Computed values

reaction NO* → N* + O* on Mo/N-terminated β-Mo2N(001); optB88-vdW//rev-vdW-DF2 (remark: not checked against measurements); ΔE$_{rxn}$ (species adsorbed separately): -1.84 eV